## titanium disilicide, thin film exposing the (001) face, ca. 8 Å thick
r²SCAN results
WF: 3.72 eV

## Ga3N2P (P63mc)
GGA-PBEsol results
average DOS within approximately ±0.4 eV of the Fermi level: 0.067 states/eV per atom

## half-Heusler ZrCoBi, neutral Bi vacancy, 24-atom cell, chemical potentials of the pure elements
AM05 results
remark: doubtful: it includes the strain energy of another functional's geometry
E_f: 5.16 eV

## Mg₂CdO₃(010) surface (Immm, no. 71), slab thickness = 6.7 Å
MACE-MPA-0 (machine-learned potential) results
surface energy γ: 0.58 J/m²

## CdI2-type magnesium bromide, substitutional Se on the Br site, 1-in-18 doping, with -0.5% equibiaxial strain parallel to (0001)
PBE+D3(BJ) results
substitution energy: 2.79 eV

## TiMo₂PtS₈ (P3m1, no. 156), neutral Mo vacancy (site 2 of 2), 36-atom cell, chemical potentials of the pure elements
PBE+D3(BJ) results
E_f: 6.19 eV

## PdNiSi₂(010) surface (Pmc2₁, no. 26), slab thickness = 17.5 Å
MACE-MPA-0 (machine-learned potential) results
surface energy γ: 1.66 J/m²

## TaN (P-62m), (10-10) surface, 7.5 Å film
GGA-PBE results
average DOS within approximately ±0.2 eV of the Fermi level: 0.367 states/eV per atom

## iron platinum, thin film exposing the (110) face, ≈11-Å-thick layer, film plane {100} in the underlying cubic frame
GGA-PBE results
average DOS within approximately ±0.2 eV of the Fermi level: 0.853 states/eV per atom
largest local spin magnetic moment μ_spin: 3.298 Bohr magnetons

## HfTi₃O₈ (C222, no. 21)
r2SCAN+rVV10 results
remark: doubtful: it includes the strain energy of another functional's geometry
formation energy per atom: -3.53 eV/atom

## TaMo2ReS4Te4 (Pm)
GGA-PBEsol results
calculated electronic band gap: 0.00 eV

## KRbSn₂O₃ (R3̄m, no. 166)
r²SCAN results
hole conductivity effective mass (directional harmonic mean): 0.240 m₀
GH: 24.08 GPa
aggregate Young's modulus Y (VRH): 56.89 GPa
stiffness matrix element C11: 88.31 GPa
stiffness matrix element C12: 24.69 GPa
stiffness matrix element C13: 5.52 GPa